Simulation summary

boron monoarsenide [F-43m], cleavage along the (110) plane, interlayer spacing 1.69 Å at the cut, mixed B/As termination on both faces; r2SCAN+rVV10 on r2SCAN geometries (remark: not checked against measurements); relaxed W_sep (1×1 cell, total for the two surfaces): 3.57 J m-2; unrelaxed cleavage energy (total for both faces): 5.37 J m-2; ideal cleavage strength (rigid separation, estimated at the opening where the r2SCAN stress peaks): 37.2 GPa
SrTiO3 [Pm-3m], cleavage on the (110) plane, cubic perovskite structure, with a stepped cut in a cell of 5.52 × 7.81 Å; r2SCAN+rVV10 on r2SCAN geometries (remark: not checked against measurements; in r2SCAN the structure is unstable, or nearly so, even before it's strained; may depend on the slab's thickness); Griffith work of fracture after relaxation (both fracture surfaces together, lowest-energy structure identified by r2SCAN): 2.91 J m-2
PbTe [Fm-3m], cleavage on the (111) plane, with a stepped cut in a cell of 4.62 × 8.00 Å; HSE06 on r2SCAN geometries (remark: not checked against measurements; may depend on the slab's thickness); Griffith work of fracture after relaxation (both fracture surfaces together, lowest-energy structure identified by r2SCAN): 0.603 J m-2
Cu [Fm-3m], cleavage through a sheet of S on Cu sites in the (111) plane, 9.04 S per nm² or 1 per 2 primitive cells of the plane, neutral cell, cut between atomic planes 2.06 Å apart; r2SCAN+rVV10 on r2SCAN geometries (remark: not checked against measurements); relaxed work of separation W_sep (both surfaces combined): 1.759 J m-2
molybdenum monophosphide [P-6m2], cleavage along the (0001) plane, WC-type structure, cut between atomic planes 1.59 Å apart, with P outermost on one side and Mo on the other, reconstructed in a cell of 6.47 × 6.47 Å at 60°; RPBE on rescaled r2SCAN geometries (remark: not checked against measurements); Griffith work of fracture after relaxation (both fracture surfaces together, lowest-energy structure identified by r2SCAN): 4.12 J m-2
GaNi [Pm-3m], cleavage along the (100) plane, complementary Ga- and Ni-terminated surfaces, initial interplanar distance 1.44 Å at the cleavage plane; r2SCAN+rVV10 on r2SCAN geometries (remark: not checked against measurements; r2SCAN probably overstates the clean faces' magnetism); relaxed W_sep (1×1 cell, total for the two surfaces): 4.70 J m-2; unrelaxed cleavage energy (total for both faces): 4.93 J m-2; ideal cleavage strength (rigid separation, estimated at the opening where the r2SCAN stress peaks): 25.7 GPa
Rh2Si [Pnma], cleavage along the (001) plane, Co2Si prototype, lattice parameters b < a < c, cut across a 0.80 Å interplanar gap, each side ending in Rh; r2SCAN+rVV10 on r2SCAN geometries (remark: not checked against measurements; r2SCAN probably overstates the clean faces' magnetism); relaxed W_sep (1×1 cell, total for the two surfaces): 5.23 J m-2; unrelaxed cleavage energy (total for both faces): 5.49 J m-2; ideal cleavage strength (rigid separation, estimated at the opening where the r2SCAN stress peaks): 30.9 GPa
barium metatitanate [P4mm], cleavage along the (001) plane, tetragonal perovskite, asymmetric O/Ba cut between planes spaced 1.97 Å; HSE06 on r2SCAN geometries (remark: not checked against measurements; in r2SCAN the structure is unstable, or nearly so, even before it's strained; may depend on the slab's thickness); relaxed W_sep (1×1 cell, total for the two surfaces): 2.59 J m-2